Computed values

We ran LAK on r2SCAN geometries on an H atom (neighbours Zn at 1.69 Å (which has 4 O), Ga at 2.18 Å (4 O); nearest O at 2.23 and 2.27 Å) at interstitial H (charge 0; as H on metal; nearest metals Zn at 1.7 Å, Ga at 2.2 Å, Zn at 2.8 Å, Ga at 2.8 Å and Ga at 3.0 Å) in glassy InGaZnO4 (remark: a learned potential made the glass; this form is never the stable one in HSE06) and found that its isotropic ¹H hyperfine coupling is 815 MHz, its principal ¹H hyperfine value (smallest in size) is 813 MHz, its principal ¹H hyperfine value (middle in size) is 815 MHz and its principal ¹H hyperfine value (largest in size) is 818 MHz.